Calculated properties

HSE06 run on Sb1 Sc1 Y1 [#129], (100) face, 10.7 Å film finished: work function = 3.56 eV
WC run on HfTi2V2N5 [I4/mmm], (110) surface, 8.5 Å film finished: work function = 2.81 eV
LDA run on Ni2 Si1 [#225], (111) face, 9.1 Å film finished: work function = 4.62 eV [measured: Ni2 Si1 (Pnma): work function = 4.94 eV]
r²SCAN run on Au2 In1 Sn1, (100)-oriented film, about 8 Å thick ({11-20} on the underlying hexagonal axes), with Sb for the outermost In finished: work function = 4.66 eV
PBEsol run on Fe1 Ni2 Rh1 [#139], (100) face, 8.9 Å film finished: work function = 4.83 eV
r2SCAN+rVV10 run on MnCoSe2 [P-4m2], sheet, 4 layers (remark: doubtful: the run may have ended in a false, metastable or unconverged electronic or spin state) finished: work function = 5.21 eV
TASK run on Ca1 Sr5 [#59], (010) face, 6.2 Å film finished: work function = 2.27 eV
r²SCAN run on Cu3 Sr1, (11-20)-oriented film, about 10 Å thick, with Ag for the outermost Cu finished: work function = 3.38 eV
HSE06 run on In4GaTe4Se [Imm2], (100) surface, 6.4 Å film finished: work function = 4.55 eV
HSE06 run on hcp Al, (10-11) face, 6.5 Å film finished: work function = 4.17 eV [measured: Al (Fm-3m): work function = 4.1 eV (metal in Al-SiO2-Si contact)]
PBEsol run on Cu3 Ga2 Pd4 [#164], (10-10) face, 14.5 Å film finished: work function = 4.66 eV
r²SCAN run on Ba1 Fe1 P2 Rh1 [#119], (100) face, 5.8 Å film finished: work function = 3.69 eV